Computed values

Sr3InO (space group P63/mmc) by DFT-r2SCAN -> D(E) averaged from about 0.2 eV below to about 0.2 eV above E_F 0.745 states/eV per atom
Ti3Ru (space group Immm), (100) surface, 9.2 Å film by DFT-r2SCAN -> D(E) averaged from about 0.2 eV below to about 0.2 eV above E_F 1.253 states/eV per atom
VCrPt6 (space group P4/mmm) by DFT-PBEsol -> D(E) averaged from about 0.4 eV below to about 0.4 eV above E_F 0.981 states/eV per atom, spin polarisation of the electronic states near the Fermi level 55.87 %, maximum spin magnetic moment on a single atom 2.972 μ_B
Cd3Zn2Se3TeS (space group Cm) by DFT-HSE06 -> mixing energy relative to Cd3Zn2Se3Te2 and Cd3Zn2Se3S2 in the Cm structure 12.27 meV/atom
Cu2O3 (space group Cmmm), neutral Cu self-interstitial, 30-atom host supercell by DFT-r2SCAN -> maximum displacement of a host atom from its unrelaxed position 0.279 Å
IrPtSi (space group F-43m), (110) surface plane, thickness t = 6.0 Å by vdW-DF (remark: doubtful: it includes the strain energy of another functional's geometry) -> surface energy σ 1.9 J m⁻²
Nb2VMoCr8 (space group P-4m2) by PET-OMat-S (machine-learned potential) -> atomic volume 13 Å³/atom
RuPt8 (space group I4/mmm), (110) surface plane, thickness t = 17.6 Å by DFT-r2SCAN -> D(E) averaged from about 0.2 eV below to about 0.2 eV above E_F 1.700 states/eV per atom
TaBSe (space group R-3m), sheet, 1 layer by r2SCAN+D3(BJ) -> cleaving energy 0.6 J m⁻²
NaRhS2 (space group P-3m1) by DFT (LDA) -> conduction-band effective mass 0.35 mₑ
ordered MgIn0.5Ga0.5 (space group P4/mmm), Zn substitutional on In, 8.33% Zn doping by DFT-PBEsol (remark: doubtful) -> D(E) averaged from about 0.4 eV below to about 0.4 eV above E_F 0.352 states/eV per atom
TiMo3S5Se3 (space group Cm), Sb substitutional on Se (site 2 of 3), 1 in every 6 substituted by PET-MAD-S 1.6 (machine-learned potential) (remark: doubtful: it includes the strain energy of another functional's geometry) -> substitutional energy 1.6 eV
Ru4RhAl5, film with its surfaces parallel to the (110) planes, thickness ≈ 9 Å, indexed as {310} in the underlying cubic cell, Ga substituted for the outermost Al by DFT-PBEsol -> vacuum work function 4.4 eV
Ba3Pd3Ga2SiGe6 (space group Fmm2) by DFT-r2SCAN -> formation energy -0.6 eV atom⁻¹
Ca3HfZr2N6 (space group C2/m), (100) surface plane, thickness t = 21.1 Å by DFT-HSE06 -> calculated smallest direct gap 1.444 eV
Zr3AlN2 (space group P63/mmc), O substituting for N, 1 in 12 by DFT-PBEsol -> substitutional energy -1.5 eV